Hf2Hg (I4/mmm) by DFT (r2SCAN) => bare plasma frequency ωpl 4.05 eV, rms band velocity at the Fermi level 4.34 ×10⁵ m/s, ρ0 × λ 14.5 ×10⁻¹⁶ Ω m², minimum plasma frequency 3.15 eV, maximum Drude plasma frequency 4.44 eV, figure of merit ρλ along the optimal transport axis 12.1 ×10⁻¹⁶ Ω m²
La5PtTe4 (I4/mmm) by r2SCAN+rVV10 => bare plasma frequency ωpl 2.47 eV, rms band velocity at the Fermi level 3.18 ×10⁵ m/s, ρ0 × λ 28.5 ×10⁻¹⁶ Ω m², minimum plasma frequency 1.59 eV, maximum Drude plasma frequency 2.81 eV, figure of merit ρλ along the optimal transport axis 23.4 ×10⁻¹⁶ Ω m²
CoInPtSc (F-43m) by DFT (r2SCAN) => bare plasma frequency ωpl 4.12 eV, rms band velocity at the Fermi level 6.34 ×10⁵ m/s, ρ0 × λ 18.7 ×10⁻¹⁶ Ω m²
InIrSc2 (P4/mmm) by DFT (r2SCAN) => bare plasma frequency ωpl 4.13 eV, rms band velocity at the Fermi level 5.12 ×10⁵ m/s, ρ0 × λ 15.6 ×10⁻¹⁶ Ω m², minimum plasma frequency 3.73 eV, maximum Drude plasma frequency 4.84 eV, figure of merit ρλ along the optimal transport axis 11.9 ×10⁻¹⁶ Ω m²
MgRhCuGa (F-43m) by DFT (r2SCAN) => bare plasma frequency ωpl 7.26 eV, rms band velocity at the Fermi level 8.19 ×10⁵ m/s, ρ0 × λ 8.03 ×10⁻¹⁶ Ω m²
PtSi2Zr6 (P-62m) by DFT (r2SCAN) => bare plasma frequency ωpl 3.00 eV, rms band velocity at the Fermi level 2.86 ×10⁵ m/s, ρ0 × λ 16.6 ×10⁻¹⁶ Ω m², minimum plasma frequency 1.94 eV, maximum Drude plasma frequency 4.42 eV, figure of merit ρλ along the optimal transport axis 8.00 ×10⁻¹⁶ Ω m²
LaMg2Cu2Ge2 (R-3m) by DFT (r2SCAN) => bare plasma frequency ωpl 3.70 eV, rms band velocity at the Fermi level 6.62 ×10⁵ m/s, ρ0 × λ 24.6 ×10⁻¹⁶ Ω m², minimum plasma frequency 3.66 eV, maximum Drude plasma frequency 3.79 eV, figure of merit ρλ along the optimal transport axis 23.6 ×10⁻¹⁶ Ω m²
La4S2SbSn (P2/m) by r2SCAN+rVV10 => bare plasma frequency ωpl 2.98 eV, rms band velocity at the Fermi level 5.61 ×10⁵ m/s, ρ0 × λ 31.2 ×10⁻¹⁶ Ω m², minimum plasma frequency 2.96 eV, maximum Drude plasma frequency 3.00 eV, figure of merit ρλ along the optimal transport axis 30.3 ×10⁻¹⁶ Ω m²
As4Ni2Pd2TiZr2 (Pm) by DFT (r2SCAN) => bare plasma frequency ωpl 1.13 eV, rms band velocity at the Fermi level 2.30 ×10⁵ m/s, ρ0 × λ 98.5 ×10⁻¹⁶ Ω m², minimum plasma frequency 0.92 eV, maximum Drude plasma frequency 1.27 eV, figure of merit ρλ along the optimal transport axis 76.9 ×10⁻¹⁶ Ω m²
Ga2La3Pd4 (C2/m) by DFT (r2SCAN) => bare plasma frequency ωpl 3.15 eV, rms band velocity at the Fermi level 3.85 ×10⁵ m/s, ρ0 × λ 20.7 ×10⁻¹⁶ Ω m², minimum plasma frequency 2.40 eV, maximum Drude plasma frequency 3.96 eV, figure of merit ρλ along the optimal transport axis 14.6 ×10⁻¹⁶ Ω m²
Fe4MgNb (F-43m) by DFT (r2SCAN) => bare plasma frequency ωpl 3.05 eV, rms band velocity at the Fermi level 3.92 ×10⁵ m/s, ρ0 × λ 22.3 ×10⁻¹⁶ Ω m², current spin polarisation P 40 %
Y3Zr2N4 (P-3m1) by r2SCAN+rVV10 => bare plasma frequency ωpl 3.15 eV, rms band velocity at the Fermi level 5.21 ×10⁵ m/s, ρ0 × λ 26.6 ×10⁻¹⁶ Ω m², minimum plasma frequency 1.76 eV, maximum Drude plasma frequency 3.65 eV, figure of merit ρλ along the optimal transport axis 19.8 ×10⁻¹⁶ Ω m²